| Formula | Symmetry | Case | Theory | Magnetic moment per atom [μB/atom] |
|---|---|---|---|---|
| (0 1 0)-oriented monoclinic CuGeO₃ surface | P2₁/c, no. 14 | 10.1 Å film | HISS | 0.20 |